DFT results

monoclinic CdCu2In2S2Se3 in Cm, No. 8 by vdW-DF2 => energy of formation -0.54 eV/atom
tetragonal AgRuZn2 in P4/mmm, No. 123 by HSE => energy of formation -0.07 eV/atom